Computed values

Calculations on hydrogen interstitial defect in a-In-Mg-O, In/Mg = 5/1 (145-atom cell, configuration 5, Fermi energy at the conduction band edge, ½H2 reference) with DD-PBE0 (remark: a learned potential made the glass; not checked against measurements) yield a formation energy E^f[X^q] of the lowest-energy site, q = +1 of -1.14 eV, an energy of formation at the most favourable site (charge -1, only the hydride included at -1) of 0.77 eV and an E_form at the most stable site (OH beside 2 trapped e⁻, q = -1) of 0.34 eV.
Calculations on H at an interstitial site in amorphous In-W-Zn oxide (In:W:Zn = 3:1:2 at. ratio) (155-atom cell, configuration 6, Fermi energy at the conduction band edge, ½H2 reference) with HSE06 (relaxed in HSE06) (remark: a learned potential made the glass; not checked against measurements) yield an energy of formation at the most favourable site (charge -1, only the hydride included at -1) of -0.32 eV.
With HISS, we obtain for H at an interstitial site in amorphous In-Ga-Zn oxide (In:Ga:Zn = 4:1:1 at. ratio) (174-atom cell, configuration 5, Fermi energy at the conduction band edge, ½H2 reference) (remark: a learned potential made the glass; not checked against measurements; includes a lasting rearrangement of the glass) an E_form at the most stable site (OH beside 2 trapped e⁻, q = -1) of 0.07 eV.
Calculations on H at an interstitial site in amorphous In-Ga-Mg oxide (In:Ga:Mg = 1:1:1 at. ratio) (154-atom cell, configuration 1, Fermi energy at the conduction band edge, ½H2 reference) with hybrid DFT (HSE06) (remark: a learned potential made the glass; not checked against measurements) yield an energy of formation at the most favourable site (charge -1, only the hydride included at -1) of 0.44 eV.